Computed values

With DFT (PBEsol), we obtain for Cd<sub>4</sub>TaNbN<sub>6</sub> (C2, no. 5) (remark: doubtful) a static ε<sub>r</sub> of 33.6.
With r2SCAN meta-GGA, we obtain for RbNaSc2S4 (P-6m2) a static ε<sub>r</sub> of 13.7.
Calculations on Sr<sub>3</sub>Al<sub>2</sub>P<sub>4</sub> (C2/c, no. 15) with r2SCAN meta-GGA yield a static ε<sub>r</sub> of 14.9.
Calculations on K<sub>2</sub>MgZnSTe<sub>2</sub> (Cm, no. 8) with DFT (PBEsol) yield a static ε<sub>r</sub> of 10.0.
With DFT (PBEsol), we obtain for beta-tellurium trioxide (-4.5% isotropic strain within the (11-20) plane) a static ε<sub>r</sub> of 14.2.
Calculations on LaCuSnS<sub>3</sub> (P2<sub>1</sub>/m, no. 11) (+2% (001) biaxial strain, out-of-plane dimension fixed) with DFT (PBEsol) yield a static ε<sub>r</sub> of 22.3.
With DFT (PBEsol), we obtain for Ba2GeO4 (Fddd) a static ε<sub>r</sub> of 11.0.
With DFT (PBEsol), we obtain for Rb<sub>3</sub>TaSe<sub>2</sub>Po<sub>2</sub> (Fmm2, no. 42) a static ε<sub>r</sub> of 8.3.